* diamond cubic Si in Fd-3m, interstitial C next to interstitial F, net spin 1 μB at charge 0 and 0 μB at charge -1: DD-r²SCAN (remark: such values missed their lab check) vertical emission energy if radiative (electron capture at charge 0) 0.31 eV, vertical photoionization energy (electron release from charge -1) 0.51 eV, vertical emission energy if radiative (hole capture at charge -1) 0.64 eV, vertical photoionization energy (hole release from charge 0) 0.84 eV
* Ge-I, S_Ge-B_Ge associate, net spin moment: 0 μB for charge +1, 1 μB for charge 0: HSE06 hybrid DFT (remark: such energies were too low in their lab check) vertical emission energy if radiative (electron capture at charge +1) 0.31 eV, vertical photoionization energy (electron release from charge 0) 0.66 eV, vertical emission energy if radiative (hole capture at charge 0) 0.13 eV, vertical photoionization energy (hole release from charge +1) 0.48 eV
* 4H-SiC, H_i-C_i associate, net spin moment: 0 μB for charge +1, 1 μB for charge 0: DD-r²SCAN (remark: such values missed their lab check) vertical emission energy if radiative (electron capture at charge +1) 1.61 eV, vertical photoionization energy (electron release from charge 0) 2.56 eV, vertical emission energy if radiative (hole capture at charge 0) 0.94 eV, vertical photoionization energy (hole release from charge +1) 1.89 eV
* ZrHfO4 in #7, N_i center, overall spin moment 1 μB when the defect charge is +2, 0 μB when it is +1, metastable arrangement when it is +1: HISS (remark: the host also self-traps holes; such values missed their lab check) vertical emission energy if radiative (hole capture at charge +1) 0.47 eV, vertical photoionization energy (hole release from charge +2) 4.06 eV
* zinc-blende GaP in #216, Pd_Ga center, net spin moment: 2 μB for charge -1, 1 μB for charge -2: HSE06 hybrid DFT (remark: the spin is unsure; such energies were too low in their lab check) vertical emission energy if radiative (electron capture at charge -1) 0.67 eV, vertical photoionization energy (electron release from charge -2) 1.02 eV, vertical emission energy if radiative (hole capture at charge -2) 1.23 eV, vertical photoionization energy (hole release from charge -1) 1.59 eV
* sinoite (Si2N2O), C_N center, net spin moment: 0 μB for charge +1, 1 μB for charge 0: DD-r²SCAN (remark: such values missed their lab check) vertical emission energy if radiative (electron capture at charge +1) 6.44 eV, vertical photoionization energy (hole release from charge +1) 1.60 eV
* monoclinic HfO2 in #14, Ta_Hf-N_O associate, O site surrounded by 4 Hf atoms averaging 2.20 Å away, m_tot(q = 0) = 0 μB, m_tot(q = -1) = 1 μB: DD-r²SCAN (remark: the host also self-traps holes; such values missed their lab check) vertical emission energy if radiative (hole capture at charge -1) 4.56 eV, vertical photoionization energy (hole release from charge 0) 6.33 eV
* monoclinic ZrO2 in #14, N_i center, net spin moment: 0 μB for charge -1, 1 μB for charge -2: HSE06 hybrid DFT (remark: a lower electronic state was found; one charge is never the lowest (negative U); the host also self-traps holes; such energies were too low in their lab check) vertical emission energy if radiative (hole capture at charge -2) 1.29 eV
* monoclinic ZnGaInO4 in #10, V_In-Si_Ga associate, cations ordered, In site, first shell of 6 O with mean distance 2.19 Å, m_tot = 1 μB at q = -1 and 0 μB at q = -2: r2SCAN meta-GGA (remark: such energies were too low in their lab check) vertical emission energy if radiative (electron capture at charge -1) 0.94 eV, vertical photoionization energy (hole release from charge -1) 0.86 eV
* α-Al2O3 in R-3c, Au on Al's site, net spin 0 μB at charge +2 and 1 μB at charge +1: r2SCAN meta-GGA (remark: such energies were too low in their lab check) vertical emission energy if radiative (electron capture at charge +2) 4.69 eV, vertical photoionization energy (electron release from charge +1) 7.08 eV, vertical emission energy if radiative (hole capture at charge +1) 0.07 eV, vertical photoionization energy (hole release from charge +2) 2.46 eV
* wurtzite AlN in P63mc, Be on Al's site next to a vacancy of N, net spin 0 μB at charge +2 and 1 μB at charge +1: HISS (remark: such values missed their lab check) vertical emission energy if radiative (electron capture at charge +2) 3.13 eV, vertical photoionization energy (electron release from charge +1) 5.90 eV, vertical emission energy if radiative (hole capture at charge +1) 0.71 eV, vertical photoionization energy (hole release from charge +2) 3.49 eV
* beta-Ga2O3, H_i-Fe_Ga associate, Ga site with 6 O ligands, mean bond length 2.00 Å, net spin moment 5 μB when the charge is +1 and 4 μB when it is 0, metastable geometry at charge +1: HISS (remark: such values missed their lab check) vertical emission energy if radiative (electron capture at charge +1) 0.94 eV, vertical photoionization energy (electron release from charge 0) 3.13 eV